{"compound": "LaRhNi", "space_group": "Imma", "method": "DFT (r2SCAN)", "E_form [eV/atom]": -0.54}